{"formula": "gas-phase dissociation TeMeBr⁺ → TeBr + CH3⁺", "xc": "ωB97M-V//ωB97X-D3(BJ)", "remark": "not checked against measurements", "0 K dissociation energy [eV]": 3.70}
{"formula": "Cl-terminated Si(001)-(2×1)", "case": "reaction BH3(g) + Cl* → BH2* + HCl(g) (exchange with a surface group; the two bonds swap partners) at a surface Si atom, slab area 2.36 nm² per cell", "xc": "transition-state theory on RPBE//r2SCAN+rVV10", "remark": "not checked against measurements", "lg(r/s⁻¹) per vacant site for reaction from the gas phase at 400 °C and 1 Torr": -13.7, "lg(r/s⁻¹) per vacant site for reaction from the gas phase at 600 °C and 1 Torr": -9.9, "lg(r/s⁻¹) per vacant site for reaction from the gas phase at 800 °C and 1 Torr": -7.4, "lg(r/s⁻¹) per vacant site for reaction from the gas phase at 1000 °C and 1 Torr": -5.7}
{"formula": "amorphous indium gallium zinc oxide with an atomic ratio of In:Ga:Zn = 2:1:3", "case": "O atom (neighbours Ga at 1.80 Å (which has 4 O), In at 2.15 Å (5 O), In at 2.19 Å (5 O); 2.53 Å from the defect) at an O vacancy holding one H (charge +1; as H on metal; the missing O was bonded to 1 In, 2 Ga and 1 Zn; nearest metals Ga at 1.8 Å, Zn at 2.0 Å, Ga at 2.3 Å, In at 2.6 Å and In at 3.3 Å)", "xc": "r2SCAN ΔSCF", "remark": "not checked against measurements; a learned potential made the glass; without the cell's charged background, about 0.2 eV higher per unit of positive charge", "oxygen 1s core-level binding energy minus its mean value in the film without defects [eV]": -0.23}
{"formula": "gas-phase dissociation Al(NEt2) → Al + NEt2", "xc": "CCSD(T)//ωB97X-D3(BJ)", "remark": "not checked against measurements", "bond dissociation energy D_0 [eV]": 3.74}
{"formula": "aluminum nitride", "case": "oxygen-magnesium pair (O_{N}–Mg_{Al}), most stable configuration of each charge state", "xc": "DD-r2SCAN", "remark": "not checked against measurements", "lowest eigenvalue of the elastic dipole tensor in charge state 0 (positive for lattice expansion) [eV]": 2.7, "second-largest principal component of the elastic dipole tensor for charge state 0 (positive if the defect expands the lattice) [eV]": 4.5, "P1 in the 0 charge state (elastic dipole principal values ordered P1 ≥ P2 ≥ P3, positive for dilatation of the crystal) [eV]": 5.4}
{"formula": "aqueous-phase Si–N bond breaking by HF in silicon nitride modeled by the Si(NHSiH3)2(NH2)-NHSiH3 cluster", "case": "1 M etchant, 3 more waters treated explicitly, associative channel", "xc": "LC-ωPBE-D3(BJ)/SMD//B3LYP-D4", "remark": "this method missed its lab check", "relative free energy of the product complex (PC) at 25 °C, with the sum of the isolated reactants set to zero [kJ/mol]": -66.6}
{"formula": "monoclinic IGZO", "sg": "P2/m", "case": "hydrogen-zinc pair (H_{i}–Zn_{Ga}), cation-ordered structure, total magnetic moment 1 μB for q = +1 and 0 μB for q = 0", "xc": "DD-r2SCAN", "E(+/0) - E_VBM [eV]": 0.76, "E_CBM - E(+/0) [eV]": 3.32}
{"formula": "metal-ferroelectric-metal stack of (111)-oriented Pca2_1 ZrO2 and Mo(111) electrodes at zero bias", "case": "6 cation planes thick, bcc Mo strained to fit the film, abrupt single-domain model, polarization counted from cubic fluorite, at the interface that the polarization points toward", "xc": "r2SCAN+rVV10", "remark": "not checked against measurements; the electrode is strained by up to 6.8%", "areal density of contacts between oxygen in the film and molybdenum in the electrode [per nm²]": 6.6, "shortest O(film)–Mo(electrode) distance [Å]": 2.01, "mean interfacial bond length between film O and electrode Mo [Å]": 2.04, "areal density of contacts between zirconium in the film and molybdenum in the electrode [per nm²]": 26.3, "shortest Zr(film)–Mo(electrode) distance [Å]": 3.08, "mean interfacial bond length between film Zr and electrode Mo [Å]": 3.49}